DFT results

## Pb₂Ge₂TeSe₃ (No. 8)
DFT-LDA results
elastic Debye temperature: 187.3 K

## PtNiZn₂, (110) slab, film thickness ca. 9 Å, Miller indices {101} in the underlying tetragonal lattice, Pd substitution at the outermost Ni positions
RPBE results
remark: doubtful
work function: 4.1 eV

## TiRh (R-3m), (11-20) surface, 8.8 Å film
DFT (PBEsol) results
density of states within about 0.2 eV of the Fermi level: 1.080 states/eV per atom

## GaNb4Se8 (F-43m), Te substituting for Se (3-fold site), 3.12% Te
DFT (PBE) results
remark: doubtful: the cells may differ in a second way, such as a distortion that only some of them made, so their differences needn't come from the stated change
density of states within about 0.4 eV of the Fermi level: 0.462 states/eV per atom